Calculated properties

| crystal | space group | system | functional | result |
|---|---|---|---|---|
| NbS2 (niobium disulfide) | - | two-dimensional (2D) nanosheet | PBEsol | density of states within about 0.2 eV of the Fermi level 0.614 states/eV per atom |
| Co2CuAl3 | P4/mmm | +1.5% biaxial strain in the (100) plane, other dimensions held | r2SCAN | density of states within about 0.2 eV of the Fermi level 0.394 states/eV per atom; energy relative to the unstrained cell 6.315 meV/atom; mean in-plane stress, positive in tension 5.456 GPa |
| AgTeS2 | Pmn2_1 | at 2 GPa | TASK | density of states within about 0.2 eV of the Fermi level 0.177 states/eV per atom |
| Mg2RuGa | P6_3/mmc | - | LAK | density of states within about 0.2 eV of the Fermi level 0.498 states/eV per atom |
| MgLaPd2 | R-3m | - | vdW-DF-cx | density of states within about 0.2 eV of the Fermi level 0.465 states/eV per atom; mean Fermi velocity 5.171 10⁵ m/s |
| YHfPt2 | P4/mmm | - | HSE12s | density of states within about 0.2 eV of the Fermi level 0.512 states/eV per atom; mean Fermi velocity 6.080 10⁵ m/s |
| ZnPbTi4N2 | P-6m2 | -0.8% biaxial strain in the (0001) plane | r2SCAN | density of states within about 0.2 eV of the Fermi level 0.550 states/eV per atom; energy relative to the unstrained cell 1.022 meV/atom; mean in-plane stress, positive in tension -1.750 GPa |
| V5Mn4Cu | P4/mmm | at 3 GPa | r2SCAN | density of states within about 0.2 eV of the Fermi level 0.511 states/eV per atom |